Computed values

When tetragonal AlGaZnTe₄ in I4̄ (T = 600 K) is calculated with r2SCAN+rVV10, the lattice thermal conductivity (a) is 2.9 W/(m K), the lattice thermal conductivity (b) is 2.9 W/(m K) and the lattice thermal conductivity (c) is 3.1 W/(m K).

We ran HSE06+SOC on electrons in SrSnO3 in R-3c and found that its highest power factor over relaxation time (300 K) is 2.4 ×10¹⁰ W/(m K² s), its highest power factor over relaxation time (600 K) is 6.6 ×10¹⁰ W/(m K² s) and its highest power factor over relaxation time (900 K) is 12 ×10¹⁰ W/(m K² s).

When monoclinic PdGdKO₃ in C2/m is calculated with r2SCAN, the nearest neighbours (Pd–O) is 1.97 Å, the nearest neighbours (Gd–O) is 2.27 Å and the nearest neighbours (K–O) is 2.62 Å.

When orthorhombic Ag₃SbSe₄ in Pmn2₁ is calculated with r2SCAN+rVV10 (remark: without LO-TO splitting), the highest zone-center phonon is 244 cm-1.

We ran r2SCAN+SOC on electrons in ScWN3 in R3c and found that its Seebeck coefficient at 600 K (doping 1e+18 per cm³) is -645 μV/K, its Seebeck coefficient at 600 K (doping 1e+19 per cm³) is -447 μV/K, its Seebeck coefficient at 600 K (doping 1e+20 per cm³) is -256 μV/K and its Seebeck coefficient at 600 K (doping 1e+21 per cm³) is -111 μV/K.

We ran r2SCAN+rVV10 on hexagonal UGdH₂I₄ in P6̄m2 (T = 600 K) and found that its median free path (heat carriers) is 18 nm, its median speed (heat carriers) is 1.7 km/s and its median lifetime (heat carriers) is 9.2 ps.

We ran r2SCAN on SrYAgSe2S in Cmcm and found that its strongest infrared line is 137 cm-1, its strongest infrared line's intensity is 414 km/mol, its total infrared intensity is 1731 km/mol and its highest polar longitudinal frequency is 279 cm-1.

When trigonal NbTaMgBa₃O₉ in P3m1 is calculated with r2SCAN, the strongest Raman line is 784 cm-1, the strongest Raman line percent of area is 45, the strongest Raman line efficiency is 280 ×10⁻⁹ per cm per sr, the total Raman efficiency is 610 ×10⁻⁹ per cm per sr and the mean electronic permittivity is 4.37.

We ran r2SCAN+SOC on Pd(AsF6)2 in P-1 (remark: The undoped crystal's own electrons and holes change the coefficient by 10 μV/K or more up to 10¹⁹ per cm³ at 600 K and up to 10²⁰ at 900 K, and the second set's often at heavier doping and lower temperature too. Those values, of which some even have their sign reversed, hang on the gap, and on giving electrons and holes the same relaxation time. r2SCAN usually makes a gap too narrow. HSE06 gives these bands a gap of 2.97 eV; The holes are so heavy that they may hop rather than move in bands, which the calculation assumes) and found that its undoped carriers of each sign (600 K) is 2.9e+17 per cm³ and its undoped carriers of each sign (900 K) is 8.5e+18 per cm³.

We ran r2SCAN+SOC on holes in Ga8As7P in F-43m and found that its highest power factor over relaxation time (300 K) is 9.2 ×10¹⁰ W/(m K² s), its highest power factor over relaxation time (600 K) is 33 ×10¹⁰ W/(m K² s) and its highest power factor over relaxation time (900 K) is 60 ×10¹⁰ W/(m K² s).

When inverse spinel SnZn₂O₄ in P4₁22 is calculated with r2SCAN, the band edge's slope at 300 K (conduction edge at a fixed lattice) is -0.20 meV/K, the band edge's zero point shift (conduction edge at a fixed lattice) is -114 meV and the band edge's shift at 300 K (conduction edge at a fixed lattice) is -146 meV.

When monoclinic Na₃BS₃ in C2/c is calculated with r2SCAN, the strongest infrared line is 797 cm-1, the strongest infrared line's intensity is 746 km/mol, the total infrared intensity is 2283 km/mol and the highest polar longitudinal frequency is 842 cm-1.

We ran r2SCAN+SOC on hole transport in monoclinic CdAg₄Si₂S₇ in Cc and found that its Seebeck coefficient at 900 K (doping 1e+18 per cm³) is 679 μV/K, its Seebeck coefficient at 900 K (doping 1e+19 per cm³) is 480 μV/K, its Seebeck coefficient at 900 K (doping 1e+20 per cm³) is 282 μV/K and its Seebeck coefficient at 900 K (doping 1e+21 per cm³) is 93 μV/K.

When SrVOSe2 in C2/m is calculated with r2SCAN, the formation energy is -1.91 eV/atom.

We ran r2SCAN on monoclinic Ca₄Si₂O₇F₂ in P2₁/c (T = 300 K) and found that its lattice thermal conductivity (a) is 1.7 W/(m K), its lattice thermal conductivity (b) is 1.5 W/(m K) and its lattice thermal conductivity (c) is 1.6 W/(m K).

We ran HSE06 on Sn 3d5/2 core electrons in chalcopyrite SnZnP₂ in I4̄2d and found that its binding energy from the valence band top is 482.69 eV.